First-principles data

Q: What does r²SCAN+rVV10 give for Ti5Pt4Al (space group P4/mmm, No. 123)?
A: The volume is 15.6 Å³ per atom.

Q: What does PET-OMat-S (machine-learned potential) give for VMo8 (space group I4/mmm, No. 139) (+0.8% (001) biaxial strain)?
A: The volume is 15.7 Å³ per atom.